## BaCu2In3 (P6/mmm)
PBEsol results
ρ<sub>ph</sub>(300 K) along the most conductive axis: 14.57 μΩ·cm
resistivity anisotropy ρ<sub>max</sub>/ρ<sub>min</sub>: 1.26
phonon-limited electrical resistivity at 77 K from the Ziman formula: 3.57 μΩ·cm
phonon-limited temperature coefficient of resistivity α (300 K): 0.34 % per K
τ<sub>Drude</sub>(300 K): 9.9 fs
plasma frequency (PBEsol): 5.39 eV

## HfMoB<sub>2</sub> (Amm2)
PBEsol results
ρ<sub>ph</sub>(300 K) along the most conductive axis: 12.08 μΩ·cm
resistivity anisotropy ρ<sub>max</sub>/ρ<sub>min</sub>: 1.76
phonon-limited electrical resistivity at 77 K from the Ziman formula: 1.39 μΩ·cm
phonon-limited temperature coefficient of resistivity α (300 K): 0.447 % per K
τ<sub>Drude</sub>(300 K): 39.6 fs
plasma frequency (PBEsol): 2.78 eV

## Li<sub>2</sub>MgIrSi (R3m)
PBEsol results
ρ<sub>ph</sub>(300 K) along the most conductive axis: 7.53 μΩ·cm
resistivity anisotropy ρ<sub>max</sub>/ρ<sub>min</sub>: 15.88
phonon-limited electrical resistivity at 77 K from the Ziman formula: 1.54 μΩ·cm
phonon-limited temperature coefficient of resistivity α (300 K): 0.39 % per K
τ<sub>Drude</sub>(300 K): 19.5 fs
plasma frequency (PBEsol): 4.78 eV

## InPb (P4/nmm)
r²SCAN results
ρ<sub>ph</sub>(300 K) along the most conductive axis: 24.22 μΩ·cm
resistivity anisotropy ρ<sub>max</sub>/ρ<sub>min</sub>: 1.30
ρ<sub>ph</sub>(77 K) from Ziman's formula with r2SCAN: 6.38 μΩ·cm
phonon-limited (1/ρ)(dρ/dT) at T = 300 K from r2SCAN: 0.34 % per K
Drude momentum relaxation time at T = 300 K calculated with r²SCAN: 2.7 fs
ħω_p (r²SCAN): 8.36 eV

## NiTe (R3m)
PBEsol results
ρ<sub>ph</sub>(300 K) along the most conductive axis: 13.03 μΩ·cm
resistivity anisotropy ρ<sub>max</sub>/ρ<sub>min</sub>: 3.24
phonon-limited electrical resistivity at 77 K from the Ziman formula: 4.22 μΩ·cm
phonon-limited temperature coefficient of resistivity α (300 K): 0.356 % per K
τ<sub>Drude</sub>(300 K): 14.0 fs
plasma frequency (PBEsol): 3.80 eV

## KBe2Sb2 (I4/mmm)
PBEsol results
ρ<sub>ph</sub>(300 K) along the most conductive axis: 22.03 μΩ·cm
resistivity anisotropy ρ<sub>max</sub>/ρ<sub>min</sub>: 253.60
phonon-limited electrical resistivity at 77 K from the Ziman formula: 6.65 μΩ·cm
phonon-limited temperature coefficient of resistivity α (300 K): 0.36 % per K
τ<sub>Drude</sub>(300 K): 6.9 fs
plasma frequency (PBEsol): 4.65 eV

## CaThH<sub>4</sub> (P4/mmm)
PBEsol results
ρ<sub>ph</sub>(300 K) along the most conductive axis: 11.11 μΩ·cm
resistivity anisotropy ρ<sub>max</sub>/ρ<sub>min</sub>: 1.81
phonon-limited electrical resistivity at 77 K from the Ziman formula: 2.52 μΩ·cm
phonon-limited temperature coefficient of resistivity α (300 K): 0.43 % per K
τ<sub>Drude</sub>(300 K): 22.9 fs
plasma frequency (PBEsol): 3.68 eV

## LiAg<sub>3</sub> (Pm-3m)
PBEsol results
ρ<sub>ph</sub>(300 K) along the most conductive axis: 3.12 μΩ·cm
resistivity anisotropy ρ<sub>max</sub>/ρ<sub>min</sub>: 1.00
phonon-limited electrical resistivity at 77 K from the Ziman formula: 0.54 μΩ·cm
phonon-limited temperature coefficient of resistivity α (300 K): 0.36 % per K
τ<sub>Drude</sub>(300 K): 24.7 fs
plasma frequency (PBEsol): 7.96 eV

## ScNi<sub>2</sub>Si<sub>2</sub> (I4/mmm)
PBEsol results
ρ<sub>ph</sub>(300 K) along the most conductive axis: 10.62 μΩ·cm
resistivity anisotropy ρ<sub>max</sub>/ρ<sub>min</sub>: 1.85
ρ(300 K) for 8 nm × 8 nm wire: 17.3 μΩ·cm

## L10 PtZn
PBEsol results
ρ<sub>ph</sub>(300 K) along the most conductive axis: 2.39 μΩ·cm
resistivity anisotropy ρ<sub>max</sub>/ρ<sub>min</sub>: 1.50
ρ(300 K) for 8 nm × 8 nm wire: 12.3 μΩ·cm

## Na2BH4 (P21/m)
PBEsol results
ρ<sub>ph</sub>(300 K) along the most conductive axis: 43.90 μΩ·cm
resistivity anisotropy ρ<sub>max</sub>/ρ<sub>min</sub>: 29.48
phonon-limited electrical resistivity at 77 K from the Ziman formula: 13.91 μΩ·cm
phonon-limited temperature coefficient of resistivity α (300 K): 0.35 % per K
τ<sub>Drude</sub>(300 K): 9.2 fs
plasma frequency (PBEsol): 2.78 eV

## Fe<sub>2</sub>Al (I4/mmm)
PBEsol results
ρ<sub>ph</sub>(300 K) along the most conductive axis: 19.85 μΩ·cm
average phonon-limited current spin polarization: 50 %
magnitude of the mean phonon-limited current spin polarization: 50 %
maximum spin polarization of the phonon-limited current over all directions: 50 %

## BaOs<sub>2</sub>P<sub>2</sub> (I4/mmm)
PBEsol results
ρ<sub>ph</sub>(300 K) along the most conductive axis: 24.83 μΩ·cm
resistivity anisotropy ρ<sub>max</sub>/ρ<sub>min</sub>: 1.81
phonon-limited electrical resistivity at 77 K from the Ziman formula: 5.06 μΩ·cm
phonon-limited temperature coefficient of resistivity α (300 K): 0.37 % per K
τ<sub>Drude</sub>(300 K): 15.2 fs
plasma frequency (PBEsol): 3.32 eV

## NaTaWB<sub>6</sub> (R3m)
PBEsol results
ρ<sub>ph</sub>(300 K) along the most conductive axis: 12.98 μΩ·cm
resistivity anisotropy ρ<sub>max</sub>/ρ<sub>min</sub>: 1.20
phonon-limited electrical resistivity at 77 K from the Ziman formula: 1.30 μΩ·cm
phonon-limited temperature coefficient of resistivity α (300 K): 0.485 % per K
τ<sub>Drude</sub>(300 K): 38.9 fs
plasma frequency (PBEsol): 2.94 eV

## YZnAl (P-3m1)
PBEsol results
ρ<sub>ph</sub>(300 K) along the most conductive axis: 33.34 μΩ·cm
resistivity anisotropy ρ<sub>max</sub>/ρ<sub>min</sub>: 3.04
phonon-limited electrical resistivity at 77 K from the Ziman formula: 7.41 μΩ·cm
phonon-limited temperature coefficient of resistivity α (300 K): 0.36 % per K
τ<sub>Drude</sub>(300 K): 11.6 fs
plasma frequency (PBEsol): 3.13 eV

## NiIrZn<sub>2</sub> (Fm-3m)
PBEsol results
ρ<sub>ph</sub>(300 K) along the most conductive axis: 4.35 μΩ·cm
resistivity anisotropy ρ<sub>max</sub>/ρ<sub>min</sub>: 1.00
phonon-limited electrical resistivity at 77 K from the Ziman formula: 0.81 μΩ·cm
phonon-limited temperature coefficient of resistivity α (300 K): 0.35 % per K
τ<sub>Drude</sub>(300 K): 35.6 fs
plasma frequency (PBEsol): 5.62 eV